First-principles data

PET-OMat-S (machine-learned potential) run on Al4NPAs2 (space group R3m, rhombohedral) finished: bulk modulus B0 = 81 GPa
PBEsol run on InGaAl2As3Sb (space group P21, monoclinic), at 3 GPa finished: unit-cell edge length a = 5.806 Å, unit cell dimension b = 5.796 Å, lattice constant c = 11.60 Å, ρ_calc = 4.978 g/cm³, mean nearest-neighbour (NN) spacing = 2.468 Å, shortest Al–neighbor distance in the first coordination shell = 2.419 Å
LDA run on L12 AuCu3 finished: density of states N(E) averaged over approximately EF ± 0.2 eV = 0.279 states/eV per atom
PBEsol run on Zr2SSe2Te, atomically thin sheet, +2% biaxial strain in its plane finished: mean nearest-neighbour (NN) spacing = 2.653 Å, vertical height h between the lowest and highest atoms = 3.423 Å, shortest Se–neighbor distance in the first coordination shell = 2.658 Å, maximum distance from Se to its first-shell neighbors = 2.710 Å
rev-vdW-DF2 run on 2H-WTe2 (space group P63/mmc, hexagonal) finished: formation energy = -0.05 eV/atom; vs measured: WTe2 (Pmn21): formation enthalpy = -38 kJ/mol, or -0.131 eV/atom (single crystal, 298.15 K, fluorine combustion calorimetry)
PET-OMAD-S (machine-learned potential) run on CsPbIBr2 (space group P4/mmm, tetragonal) finished: volume per atom = 43.1 Å³/atom
rigid-ion Morse (force field) run on ordered Sn0.5Si0.5O2 (space group Pmma, orthorhombic), at 4.5 GPa finished: volume per atom = 21.5 Å³/atom
PBE run on GeZnO2 (space group R-3m, rhombohedral) finished: harmonic mean of the directional hole effective masses = 0.635 m₀
LDA (VWN) run on FePdPt2 (space group Pmmm), +2.25% shear strain between [010] and [100] finished: magnetic moment = 0.00 μB per atom
LDA run on CsAlO2 (space group Fd-3m, cubic) finished: mean high-frequency relative permittivity = 3.310
PBEsol run on RuCoPtSi6 (space group Imm2, orthorhombic) finished: density of states N(E) averaged over approximately EF ± 0.2 eV = 0.220 states/eV per atom
PBEsol run on ordered Hf0.5Zr0.5Ga3 (space group I4mm, tetragonal) finished: volume per atom = 16.6 Å³/atom
PBE run on H2PbAlO2F3 (space group P-1, triclinic), -1.2% biaxial strain in the (001) plane finished: E_strained − E_unstrained = 1.065 meV/atom, mean in-plane stress σ∥ (positive = tensile) = -1.167 GPa
PBE run on ordered Ti0.25Hf0.75O2 (space group C2/m, monoclinic) finished: theoretical band-gap energy = 2.46 eV
PBE run on W2CoAg (space group Pmmm, orthorhombic) finished: density of states N(E) averaged over approximately EF ± 0.2 eV = 0.912 states/eV per atom, avg. Fermi velocity vF = 3.356 10⁵ m/s, DOS spin polarization near EF = 20.31 %, intraband plasma frequency ωp (isotropic average) = 5.275 eV, ρ0λ averaged over transport directions = 8.128 10⁻¹⁶ Ω m²
mBJ run on In2YAlN4 (space group P1) finished: theoretical band-gap energy = 2.02 eV